wurtzite beryllia [P6₃mc], Ga at the Be position, N_defect = 1e20 cm^-3, charge state -1, free-carrier scattering omitted; r²SCAN + T-matrix and Boltzmann transport (remark: this method missed its lab check on dopants that give free carriers; the defect's scattering is probably a little low); lattice thermal conductivity at 300 K (perpendicular to c) 105 W/(m K); lattice thermal conductivity at 300 K (along c) 114 W/(m K)
magnesia (MgO) [Fm3̄m], interstitial P, q = -1, without phonon-carrier scattering; HSE06 (partly with r²SCAN force constants) + T-matrix and Boltzmann transport (remark: the same calculation in r2SCAN missed its lab check on dopants that give free carriers; the defect's scattering is probably a little low); lattice thermal conductivity at 300 K (1e17 defects/cm³) 54.8 W/(m K); lattice thermal conductivity at 300 K (1e18 defects/cm³) 54.3 W/(m K); lattice thermal conductivity at 300 K (1e19 defects/cm³) 50.0 W/(m K); lattice thermal conductivity at 300 K (1e20 defects/cm³) 31.8 W/(m K); lattice thermal conductivity at 300 K (1e21 defects/cm³) 11.7 W/(m K)
beta-Ga2O3 [C2/m], Be on Ga's site, tetrahedral Ga site, charge +1, no free-carrier scattering, 1e20 defects/cm³, averaged over directions; PBEsol (partly with r²SCAN force constants) + T-matrix and Boltzmann transport (remark: the same calculation in r2SCAN missed its lab check on dopants that give free carriers; the defect's scattering is probably a little low); lattice thermal conductivity at 300 K (with only the defect's force-constant change) 13.0 W/(m K)
ZnTe [F-43m], N on Te's site, charge -1, no free-carrier scattering, 1e20 defects/cm³; r²SCAN + T-matrix and Boltzmann transport (remark: this method missed its lab check on dopants that give free carriers; the defect's scattering is probably a little low); lattice thermal conductivity at 300 K (free paths limited by boundaries to 20 nm) 2.34 W/(m K); lattice thermal conductivity at 300 K (free paths limited by boundaries to 100 nm) 4.60 W/(m K); lattice thermal conductivity at 300 K (free paths limited by boundaries to 1000 nm) 8.86 W/(m K)